{"formula": "AlCo", "sg": "Pm-3m", "case": "V_Co–C complex, C coordinated by 1 Co and 4 Al, vacancy formation energy included, C from CH4 releasing H2, removed Co referenced to elemental Co", "xc": "r2SCAN+rVV10 on rescaled r2SCAN geometries", "remark": "not checked against measurements; run without spin, though r2SCAN would give the crystal moments", "solution energy (without zero-point energy) [eV]": 5.66, "solution energy (with zero-point energy from r2SCAN) [eV]": 5.08}
{"formula": "bare W(110) vs. a-SiO2 (4.1 OH/nm²)", "case": "initial uptake of methoxo(methyl)bis(methylcyclopentadienyl)hafnium after the inhibitor butanal (100 Pa; a layer with a one-molecule gap in each cell wherever it stays), 10 Pa precursor partial pressure", "xc": "transition-state theory on rev-vdW-DF2//r2SCAN+rVV10 (no better than guessing on published processes)", "remark": "this method missed its lab check on sticking probabilities; first steps on ideal surfaces, not a film's selectivity; one patch of a glass that a learned potential made; the reference surface relaxed to a lower form; the slab has a lower form; this approach missed its lab check on selectivity; uptake on W(110) may be too high", "log10 of the uptake rate on W(110) over that on SiO2 (150 °C)": -9.9, "log10 of the uptake rate on W(110) over that on SiO2 (250 °C)": -8.7, "log10 of the uptake rate on W(110) over that on SiO2 (350 °C)": -7.4}
{"formula": "Cu", "sg": "Fm-3m", "case": "under (001)[100] shear, all other stress components relaxed", "xc": "r²SCAN", "volume change (at 1.4% shear strain) [%]": 0.0, "volume change (at 3.5% shear strain) [%]": 0.1, "volume change (at 7% shear strain) [%]": 0.4, "volume change (at 8.8% shear strain) [%]": 0.6, "volume change (at 10.5% shear strain) [%]": 0.8, "volume change (at 11.2% shear strain) [%]": 0.9}
{"formula": "bond-breaking step that turns adsorbed CH3CH into adsorbed CH2CH plus hydrogen adatom on Ni/Si-terminated NiSi(111)", "xc": "harmonic transition-state theory on r2SCAN+rVV10//rev-vdW-DF2", "remark": "the same calculation in rev-vdW-DF2 missed its lab check on barriers", "log10 of the forward rate constant in s⁻¹ (200 °C)": 0.5, "log10 of the forward rate constant in s⁻¹ (300 °C)": 2.6, "log10 of the forward rate constant in s⁻¹ (400 °C)": 4.1, "log10 of the backward rate constant in s⁻¹ (300 °C, per site at unit coverages)": -4.7}
{"formula": "a-InGaZnO4 at a low density of 5.24 g/cm³", "case": "Ga atom (bonded to 4 O; to 5 O without the defect; 2.01 Å from the defect) at an O vacancy (charge +2; the missing O was bonded to 1 In, 2 Ga and 1 Zn; nearest metals Ga at 1.9 Å, Ga at 2.0 Å, Zn at 2.1 Å, In at 2.5 Å and Zn at 3.7 Å)", "xc": "r²SCAN", "remark": "such values missed their lab check; a learned potential made the glass; includes a lasting rearrangement of the glass", "quadrupole coupling C_Q of ⁷¹Ga [MHz]": 23.2, "field-gradient asymmetry η": 0.25}
{"formula": "bare tungsten(110)", "case": "reaction [S]* + Hf(OiPr)4 → OiPr* + [S]Hf(OiPr)3 (Hf(OiPr)4 = tetraisopropoxohafnium) at a full inhibitor layer of butanethiol (bound by BuSH → C4H9* + S* + ½ H2; 2.7 per nm²), less one molecule per cell,, A = 1.48 nm², P = 10 Pa", "xc": "transition-state theory on optB88-vdW//r2SCAN+rVV10", "remark": "not checked against measurements; no saddle was found; the products lie above the transition state; with estimated vibrations", "log10 of the net rate per site in s⁻¹, ignoring competing reactions (150 °C)": -47.3, "log10 of the net rate per site in s⁻¹, ignoring competing reactions (250 °C)": -34.3, "log10 of the net rate per site in s⁻¹, ignoring competing reactions (350 °C)": -25.9}
{"formula": "polar Pca2₁ Hf0.5Zr0.5O2 containing Ga on 6.25% of cation sites together with compensating O-site vacancies on 1.56% of O sites", "case": "biaxially strained (0%) (001) film, single Hf15Zr15Ga2O63 SQS, coherent polarization reversal by exchange of the polar and nonpolar spacer layers", "xc": "HSE06 on r2SCAN+rVV10 geometries", "remark": "not checked against measurements", "switching barrier [meV per formula unit]": 38.4}
{"formula": "the gas-phase dissociative electron attachment e⁻ + RhCp(CO) → RhCp⁻ + CO", "xc": "ωB97M-V//ωB97X-D3(BJ)", "remark": "not checked against measurements; a ground state's spin is unsure", "thermochemical threshold energy at 0 K [eV]": 1.19}
{"formula": "TaAl3", "sg": "I4/mmm", "case": "Ta_Al–Al_i complex, most stable configuration found, D0_22 phase", "xc": "r2SCAN + dilute-defect thermodynamics", "remark": "not checked against measurements", "effective (Arrhenius) formation energy at 300 °C (stoichiometric crystal) [eV]": 6.10, "effective (Arrhenius) formation energy at 300 °C (0.2 at.% excess Al) [eV]": 7.50, "effective (Arrhenius) formation energy at 300 °C (0.2 at.% excess Ta) [eV]": 5.04}
{"formula": "4H-SiC", "sg": "P63mc", "case": "Ni on Si's site, 4H polytype, charge -1, spin 3/2, on the hexagonal site of Si, about C3v symmetry", "xc": "PBEsol on HSE06 geometries", "net spin on all the C atoms [electrons]": 1.31, "net spin on all the Ni atoms [electrons]": 1.38, "net spin on all the Si atoms [electrons]": 0.31}
{"formula": "α-cristobalite SiO2(101) surface with 4.9 single silanol groups per nm²", "case": "C atom (in C4H11O3Si; bonded to 2 H, O and C; one of 2 alike) of the adsorbed product of the step O-Si(OEt)3* + H2O → O-Si(OH)(OEt)2* + EtOH (earlier: Si(OEt)4 binds at O-H and loses OEt as EtOH), areal coverage of 0.61 per square nanometer", "xc": "r2SCAN ΔSCF on r2SCAN+rVV10 geometries", "remark": "its lab check passed, but had no case like this; the product may have lower forms", "core-level C 1s binding energy (from the vacuum level of the adsorbate-free surface, calibrated to one measured line) [eV]": 292.18}
{"formula": "aqueous cleavage of the Ti-N bond of Ti(OH)3-NHTi(OH)3 (a cluster model of the oxidised surface of a nitride of Ti) by NH2OH (by its O)", "case": "extra explicit waters: 3, etchant: 1 M, path: new group binds to the metal first", "xc": "ωB97M-V/SMD//B3LYP-D4", "remark": "this method missed its lab check; rough, as its top isn't a saddle; the metal has fewer neighbors than in many solids, so may react far more easily than its film; the metal may hold too few waters; ωB97M-V's barriers on metals are below measured ones; forms with a further bridge, which can be much lower, were left out", "gas-phase electronic part of the Gibbs energy barrier at 25 °C [kJ/mol]": 42.3, "continuum solvation part of the Gibbs energy barrier at 25 °C [kJ/mol]": -1.7, "zero-point part of the Gibbs energy barrier at 25 °C [kJ/mol]": -8.9, "thermal enthalpy part of the Gibbs energy barrier at 25 °C [kJ/mol]": 0.2, "entropic (-TΔS) part of the Gibbs energy barrier at 25 °C [kJ/mol]": 0.3}
{"formula": "adsorbed layer of C atoms on Al/Ir-terminated IrAl(110)", "case": "1.02 nm² surface supercell", "xc": "RPBE//rev-vdW-DF2", "remark": "not checked against measurements", "mean formation energy per adsorbate (1.0 per nm², against CH4(g) and H2(g)) [eV]": 2.75, "mean formation energy per adsorbate (3.9 per nm², against CH4(g) and H2(g)) [eV]": 3.03, "mean formation energy per adsorbate (4.9 per nm², against CH4(g) and H2(g)) [eV]": 3.17, "mean formation energy per adsorbate (5.9 per nm², against CH4(g) and H2(g)) [eV]": 3.22}
{"formula": "NH2/NH-terminated amorphous Si3N4 (4.3 NH2/nm², 4.3 NH/nm²)", "case": "reaction N-H* + MoCl5 → N-MoCl4* + HCl at a full inhibitor layer of hexafluoroacetylacetone (enol) (bound by Hhfac + NH2* → C5HO2F6* + NH3; 1.7 per nm²), A = 1.16 nm², P = 10 Pa", "xc": "transition-state theory on r2SCAN+rVV10", "remark": "not checked against measurements; its edge-sharing tetrahedra may be unusually reactive; one patch of a glass that a learned potential made; the slab has a lower form; with estimated vibrations", "Arrhenius activation energy of the reaction from the adsorbed state (400 °C) [eV]": 1.16, "log10 of the prefactor of the reaction from the adsorbed state in s⁻¹ (400 °C)": 11.5, "log10 of the rate constant of the reaction from the adsorbed state in s⁻¹ (400 °C)": 2.8, "log10 of the reverse rate constant in s⁻¹ (400 °C)": 11.0, "log10 of the reaction probability per collision (400 °C)": -9.9}
{"formula": "amorphous In-Zn oxide (In:Zn = 1:2)", "case": "O atom (bonded to 1 In and 2 Zn; 3.44 Å from the defect) at an O vacancy (charge 0; the missing O was bonded to 2 In and 2 Zn; nearest metals In at 1.5 Å, Zn at 1.9 Å, In at 2.6 Å, Zn at 3.0 Å and Zn at 3.0 Å)", "xc": "r²SCAN", "remark": "not checked against measurements; a learned potential made the glass; with the core hole its sign may differ", "initial-state O 1s binding-energy shift (relative to its element's mean in the defect-free film) [eV]": 0.28, "initial-state O 1s binding-energy shift (relative to the same atom without the defect) [eV]": 0.08}
{"formula": "ZrTe", "sg": "P-6m2", "case": "r2SCAN structure", "xc": "r²SCAN", "remark": "its Fermi surface is small, so slight doping could change this greatly", "product ρλ of resistivity and mean free path (constant mean free path, along a) [×10⁻¹⁶ Ω m²]": 177, "product ρλ of resistivity and mean free path (constant mean free path, along c) [×10⁻¹⁶ Ω m²]": 127, "product ρλ of resistivity and mean free path (constant mean free path, from the conductivity's mean over directions) [×10⁻¹⁶ Ω m²]": 156}
{"formula": "transition state in the aqueous cleavage of the Zr-O bond of Zr(OH)2F-OZr(OH)3 (a cluster model of ZrO2) by OH⁻", "case": "3 further explicit waters, etchant at 1 mol/L, hydrolysis; at this point: Zr-O breaks", "xc": "B3LYP-D4/C-PCM", "Zr-O distance (bond to the leaving group) [Å]": 3.044, "magnitude of the imaginary frequency [cm-1]": 110}
{"formula": "amorphous In-Ga-O with In:Ga = 3:1", "case": "In atom (neighbours O at 2.02, 2.05, 2.12 and 2.18 Å; nearest metal Ga at 3.11 Å; 2.12 Å from the defect) at an O vacancy (charge +1; the missing O was bonded to 3 In and 1 Ga; nearest metals In at 2.1 Å, In at 2.1 Å, Ga at 2.4 Å, In at 2.6 Å and In at 3.6 Å)", "xc": "LAK on r2SCAN geometries", "remark": "not checked against measurements; a learned potential made the glass; it may ionize in a larger cell; the isotropic part lacks core polarization; this form is never the stable one in HSE06", "isotropic ¹¹⁵In hyperfine coupling [MHz]": 757, "principal ¹¹⁵In hyperfine value (smallest in size) [MHz]": 717, "principal ¹¹⁵In hyperfine value (middle in size) [MHz]": 722, "principal ¹¹⁵In hyperfine value (largest in size) [MHz]": 832}
{"formula": "bare molybdenum(110)", "case": "reaction MoO2Cl2 → MoO2Cl* + Cl* at a full inhibitor layer of methanesulfonic acid (bound by MeSO3H → CH3SO3* + ½ H2; 5.9 per nm²), less one molecule per cell,, A = 1.54 nm², P = 10 Pa", "xc": "transition-state theory on rev-vdW-DF2//r2SCAN+rVV10", "remark": "not checked against measurements; its electronic state is in doubt; the inhibitors move aside, over an unknown barrier; the reference layer relaxed to a lower form; with estimated vibrations", "Arrhenius activation energy of the reaction from the adsorbed state (400 °C) [eV]": 0.74, "log10 of the rate constant of the reaction from the adsorbed state in s⁻¹ (400 °C)": 7.7, "log10 of the reverse rate constant in s⁻¹ (400 °C)": 12.5, "log10 of the forward rate per site in s⁻¹, ignoring the reverse reaction (400 °C)": 1.3}
{"formula": "single Cu adatom on bare CoSi2(111), ending in a Si-Co-Si trilayer", "xc": "r2SCAN+rVV10", "distance to the nearest Co atom (at the easiest hop's saddle) [Å]": 2.25, "height above the clean surface's outermost atom (at the easiest hop's saddle) [Å]": 1.47, "Bader charge (at the easiest hop's saddle) [e]": 0.14, "magnitude of its Hirshfeld spin moment (at the easiest hop's saddle) [μB]": 0.00}
{"formula": "hydrogenated amorphous silicon carbide (SiC:H) with 42% H (modelled as Si40C44H60)", "case": "reaction Si-H + H2 → Si-H + H2 of one molecule with one Si-H bond, at one 1.5 Å bond picked as typical, with the attacked Si bonded to 1 H and 3 C, and the leaving H to 1 Si", "xc": "r2SCAN on r2SCAN+rVV10 geometries", "remark": "not checked against measurements; the glass is a bond-switching model", "energy of the molecule beside the bond before it reacts (relative to the free gas and the empty glass) [eV]": 0.55}
{"formula": "clean Si(001)-(2×1) under +3.0% biaxial strain", "case": "reaction Sb (second layer) + Si (top layer) → Sb (top layer) + Si (second layer) (direct exchange between the top two layers; the two bonded atoms swap places directly, with no adatom or vacancy to help), surface cell area 2.51 nm²", "xc": "RPBE//r2SCAN+rVV10", "remark": "not checked against measurements; a bare dimer is flat rather than buckled in some state; its electronic state is in doubt; on this stretched face a flat dimer may be lower", "activation barrier [eV]": 0.80, "reverse barrier [eV]": 1.60}
{"formula": "180° wall between polar domains on the (10-10) plane of wurtzite Al0.833Sc0.083Ga0.083N", "case": "zigzag inversion domain boundary (IDB*), single random configuration of 216 sites", "xc": "r2SCAN+rVV10", "mean bond length of Al (inside a domain) [Å]": 1.895, "mean bond length of Sc (inside a domain) [Å]": 2.055, "mean bond length of Ga (inside a domain) [Å]": 1.950, "mean bond length of Al (at the wall) [Å]": 1.889, "mean bond length of Sc (at the wall) [Å]": 2.057, "mean bond length of Ga (at the wall) [Å]": 1.949}
{"formula": "the reaction CNH* → NH* + C* on Al-terminated Al3Ti(110)", "xc": "rev-vdW-DF2", "remark": "this method missed its lab check", "activation barrier from the adsorbed reactant [eV]": 0.52}